DFT results

compound & system & method & remark & result \\
\hline
gas-phase dissociation RhCp(PF3) → Rh(PF3) + Cp & - & PBE0-D3(BJ)//ωB97X-D3(BJ) & not checked against measurements; a ground state's spin is unsure & bond dissociation energy at 0 K 2.84 eV \\
amorphous In-Ga-Zn oxide (In:Ga:Zn = 4:1:1) & O atom (bonded to 4 In; 3.18 Å from the defect) at an O vacancy holding one H (charge +1; as H on metal; the missing O was bonded to 3 In and 1 Zn; nearest metals Zn at 1.9 Å, In at 2.1 Å, In at 2.2 Å, In at 2.4 Å and In at 3.6 Å) & DFT (r2SCAN) & not checked against measurements; a learned potential made the glass; without the cell's charged background, about 0.2 eV higher per unit of positive charge; with the core hole its sign may differ & initial-state O 1s core-level binding energy shift relative to the O average in the defect-free film 0.20 eV; initial-state O 1s core-level shift (CLS) from the same atom's binding energy in the pristine structure 0.12 eV \\
the gas-phase reaction Al(N(CH3)2)(CH3)2 → Al(CH3)2 + N(CH3)2 & - & a collision-limit estimate on ωB97M-V//PBE0-D3(BJ) with Lindemann falloff & not checked against measurements & log10 of the upper limit to the rate constant in s⁻¹ at 300 °C in 100 Pa of N₂ -17.3 \\
protonolysis reaction HfCl₄(g) + HI(g) → HfCl₃I(g) + HCl(g) & - & PBE0-D3(BJ)//ωB97X-D3(BJ) & the same calculation in ωB97M-V missed its lab check on transition metals' reaction enthalpies & Δ_rH(298 K) 13.1 kJ/mol \\